| crystal | space group | case | method | remark | result |
|---|---|---|---|---|---|
| 4H-SiC | - | B_i, total magnetization (μB): 0 for q = +3, 1 for q = +2, metastable minimum for q = +3 | DD-r2SCAN | such barriers missed their lab check, and real ones can be far lower | Marcus barrier for electron capture in charge state +3 2.07 eV; classical hole capture barrier at charge +2 from the configuration coordinate diagram 0.04 eV; Marcus barrier for hole capture in charge state +2 0.04 eV |
| clean (0001) facet of Ru | - | RuO4 adsorbed on a full inhibitor layer of iodoethane (bound by EtI → C2H4* + I* + ½ H2; 2.5 per nm²), less one molecule per cell,, cell footprint 1.57 nm² | r2SCAN+rVV10 | - | minimum O(molecule)–Ru(surface) distance 1.94 Å; precursor Ru height above the top non-hydrogen atom of the undisturbed layer 0.5 Å; Bader net charge of the adsorbate -1.44 e |
| OH⁻ attack on a SiH2(GeH3)-GeH3 cluster representing SiGe with Si–Ge bond rupture in aqueous medium | - | 3 extra explicit H2O, [etchant] = 1 M, associative pathway | DLPNO-CCSD(T)/CBS//B3LYP-D4 plus ωB97M-V/SMD solvation | this method missed its lab check; ωB97M-V's barriers for Ge and SiGe are far above those from measured etch rates | overall free-energy barrier ΔG‡ (25 °C, largest climb from the reactants or any earlier minimum) 58.9 kJ mol⁻¹; log10 of the per-bond transition state theory rate in s⁻¹ at 25 °C in 1 M etchant 2.5 |
| hexagonal platinum silicide Pt2Si3 | P63/mmc, No. 194 | DFT-r2SCAN optimised crystal structure | LAK + Boltzmann transport with a constant mean free path | the same calculation in r2SCAN missed its lab check | ordinary low-field Hall coefficient RH for B ∥ a at 295 K (negative for electrons) 2.41 ×10⁻¹⁰ m³/C; low-field ordinary Hall coefficient RH at 295 K for B ∥ c 0.311 ×10⁻¹⁰ m³/C; ordinary Hall coefficient R0 in the weak-field limit at 295 K, averaged over directions (negative for electron-like carriers) 1.71 ×10⁻¹⁰ m³/C |